A Mo-on-Bi substitution (Mo_Bi) in BiGeLa4Te2 (P2/m) (1 in 4) was studied in HSE, where its density of states within about 0.4 eV of the Fermi level equals 0.164 states/eV per atom. A Cd-on-Bi substitution (Cd_Bi) in BiPd6Zr (P4/mmm) (1 in 4) was studied in GGA-PBEsol, where its density of states within about 0.4 eV of the Fermi level equals 0.313 states/eV per atom. C3SbTi4 (P6_3/mmc) was studied in HSE, where its density of states within about 0.4 eV of the Fermi level equals 0.302 states/eV per atom. A Si-on-Al substitution (Si_Al) in AlRu4Ta3 (P4/mmm) (1 in 4) was studied in HSE, where its density of states within about 0.4 eV of the Fermi level equals 0.341 states/eV per atom. Within r2SCAN+SOC, a P-on-S substitution (P_S) in S2Se5Y5 (C2/m) (1 in 6) is found to have a density of states within about 0.4 eV of the Fermi level of 0.140 states/eV per atom. Within GGA-PBEsol, Se substituting for P (4-fold site) in WP2 (Cmc21) (1 in 24) is found to have a density of states within about 0.4 eV of the Fermi level of 0.187 states/eV per atom. Within GGA-PBEsol, a neutral S interstitial in Sc3AsS2 (Immm) (30-atom cell) is found to have a density of states within about 0.4 eV of the Fermi level of 0.418 states/eV per atom. A neutral Y-on-In antisite in YScInAl (P4mm) (32-atom cell) was studied in HSE03, where its density of states within about 0.4 eV of the Fermi level equals 0.602 states/eV per atom. Within HSE, Cu2Zn10Zr (P-1) is found to have a density of states within about 0.4 eV of the Fermi level of 0.238 states/eV per atom. A neutral Yb vacancy (V_Yb) in cubic Laves phase Ir2Yb (24-atom cell) was studied in GGA-PBEsol (remark: doubtful: the average over energy may be far from the value at the Fermi level itself, and can even change the other way), where its density of states within about 0.4 eV of the Fermi level equals 1.105 states/eV per atom. Within r²SCAN, a Pd-on-Ge substitution (Pd_Ge) in Fe3Ge (Pm-3m) (1 in 8) is found to have a density of states within about 0.4 eV of the Fermi level of 0.540 states/eV per atom, a spin polarisation near the Fermi level of -18.94 % and a largest spin moment on one atom of 2.718 μB. Cu2Sb-type AlGeMn was studied in r²SCAN, where its density of states within about 0.4 eV of the Fermi level equals 0.346 states/eV per atom, its spin polarisation near the Fermi level equals 31.96 % and its largest spin moment on one atom equals 2.626 μB. When AlGeMn (P4/nmm) is measured, the ordered moment is 1.7 μB (Cu2Sb type, for Mn, M(I) site). Within vdW-DF3-opt1, a Si-on-Cu substitution (Si_Cu) in B2 CuPd (Pm-3m) (25% Si) is found to have a density of states within about 0.4 eV of the Fermi level of 0.384 states/eV per atom. A neutral Pd vacancy (V_Pd) (site 3 of 4) in Ca2MnPd9 (P4/mmm) (24-atom cell) was studied in GGA-PBEsol, where its density of states within about 0.4 eV of the Fermi level equals 0.781 states/eV per atom, its spin polarisation near the Fermi level equals 0.09 %, its net spin moment of the cell equals 9.024 μB and its largest spin moment on one atom equals 3.882 μB. Within r²SCAN, a neutral C vacancy (V_C) (site 1 of 2) in C3Hf8N3S2 (P-3m1) (48-atom cell) is found to have a density of states within about 0.4 eV of the Fermi level of 0.253 states/eV per atom. Neutral antisite As on the Cu sublattice (As_Cu) in As2CuPdSr2 (P-6m2) (24-atom cell) was studied in HSE (remark: doubtful), where its density of states within about 0.4 eV of the Fermi level equals 0.134 states/eV per atom. Pd3Ti (I4/mmm) was studied in rMS-RPBEl, where its density of states within about 0.4 eV of the Fermi level equals 0.618 states/eV per atom. A neutral Ta vacancy (V_Ta) in Mg5N8Ta3 (R-3m) (32-atom cell) was studied in r²SCAN, where its density of states within about 0.4 eV of the Fermi level equals 0.285 states/eV per atom. As substituting for S (next to 2 Sn and 1 Ta) in TaSn3S4Se4 (P2/m) (1 in 8) was studied in r2SCAN+D3(BJ), where its density of states within about 0.4 eV of the Fermi level equals 0.134 states/eV per atom. Within HSE, a neutral Ca vacancy (V_Ca) in Al3Ca2Pd (R-3m) (24-atom cell) is found to have a density of states within about 0.4 eV of the Fermi level of 0.387 states/eV per atom. Within HSE, MgRh5Y4 (P4/mmm) is found to have a density of states within about 0.4 eV of the Fermi level of 0.298 states/eV per atom. Mg substituting for Zn in Ba2CoZnN (P4/mmm) (1 in 6) was studied in HSE, where its density of states within about 0.4 eV of the Fermi level equals 0.498 states/eV per atom. An In-on-Mo substitution (In_Mo) in D019 Co3Mo (P6_3/mmc) (1 in 6) was studied in GGA-PBEsol, where its density of states within about 0.4 eV of the Fermi level equals 1.063 states/eV per atom, its net spin moment of the cell equals 0.000 μB and its largest spin moment on one atom equals 0.000 μB. Ag3Hf3HgMg2Ti3 (Cmm2) was studied in HISS+SOC, where its density of states within about 0.4 eV of the Fermi level equals 0.315 states/eV per atom and its energy of mixing from MgHfTiAg and HgHfTiAg in the P4mm structure equals -26.41 meV/atom.